## a-InGaZnO$_{4}$ (cooling rate 3 K/ps), Ga atom (bonded to 5 O at 1.86 to 2.06 Å), defect-free, quenched sample 7
r2SCAN with semicore states results
remark: such values missed their lab check; a learned potential made the glass
⁷¹Ga C_Q: -11.4 MHz

## a-GaZnO (Ga:Zn = 1:1), Ga atom (with a share of the trapped electrons; neighbours O at 1.83, 1.87 and 1.96 Å; nearest metal Ga at 2.48 Å; 2.41 Å from the defect) at an O vacancy holding one H (charge -1; as H on metal; the missing O was bonded to 2 Ga and 1 Zn; nearest metals Ga at 1.9 Å, Zn at 1.9 Å, Ga at 2.4 Å, Zn at 3.2 Å and Ga at 3.3 Å)
r²SCAN results
remark: such values missed their lab check; a learned potential made the glass; metals trap two of the electrons, and in HSE06 such forms are almost never as stable as charge +1
⁷¹Ga C_Q: -21.8 MHz
electric field gradient asymmetry parameter: 0.60

## amorphous In-Ga-Zn oxide (In:Ga:Zn = 1:1:4), Ga atom (bonded to 4 O; 2.50 Å from the defect) at interstitial H (charge -1; as a hydroxyl; nearest metals Ga at 2.5 Å, Zn at 2.6 Å, Zn at 2.6 Å, In at 2.6 Å and Zn at 2.7 Å)
HSE06 on r2SCAN geometries results
remark: such values missed their lab check; a learned potential made the glass; it may ionize in a larger cell; metals trap two of the electrons, and in HSE06 such forms are almost never as stable as charge +1
⁷¹Ga C_Q: -6.2 MHz

## amorphous In-Ga-Zn oxide (In:Ga:Zn = 2:1:1), Ga atom (bonded to 4 O; 2.67 Å from the defect) at interstitial H (charge +1; as a hydroxyl; nearest metals Zn at 2.5 Å, In at 2.5 Å, In at 2.6 Å, Ga at 2.7 Å and In at 3.1 Å)
HSE06 on r2SCAN geometries results
remark: such values missed their lab check; a learned potential made the glass
⁷¹Ga C_Q: 14.9 MHz

## amorphous In-Ga-Zn-O (In:Ga:Zn = 1:2:1), Ga atom (bonded to 4 O; 3.87 Å from the defect) at an O vacancy (charge 0; the missing O was bonded to 1 In and 2 Ga; nearest metals Ga at 1.4 Å, In at 1.7 Å, Ga at 2.9 Å, Zn at 3.3 Å and Ga at 3.4 Å)
HSE06 on r2SCAN geometries results
remark: such values missed their lab check; a learned potential made the glass
⁷¹Ga C_Q: -37.1 MHz

## a-InGaO (In:Ga = 1:1), Ga atom (bonded to 5 O; 3.42 Å from the defect) at an O vacancy holding two H (charge +2; as one H on metal and a hydroxyl; the missing O was bonded to 1 In and 2 Ga; nearest metals In at 2.0 Å, Ga at 2.2 Å, Ga at 2.2 Å, Ga at 3.2 Å and In at 3.3 Å)
LAK on r2SCAN geometries results
remark: such values missed their lab check; a learned potential made the glass; the structure isn't a minimum in HSE06
⁷¹Ga C_Q: -15.1 MHz

## amorphous In-Ga-Zn oxide (In:Ga:Zn = 1:3:2), Ga atom (bonded to 4 O at 1.83 to 1.88 Å), defect-free, quenched sample 3
r²SCAN results
remark: such values missed their lab check; a learned potential made the glass
⁷¹Ga C_Q: 20.2 MHz
electric field gradient asymmetry parameter: 0.36

## a-Ga$_{2}$O$_{3}$, Ga atom (bonded to 6 O; 3.83 Å from the defect) at an O vacancy (charge +2; the missing O was bonded to 4 Ga; nearest metals Ga at 2.1 Å, Ga at 2.2 Å, Ga at 2.3 Å, Ga at 2.4 Å and Ga at 3.3 Å)
HSE06 on r2SCAN geometries results
remark: such values missed their lab check; a learned potential made the glass
⁷¹Ga C_Q: -15.2 MHz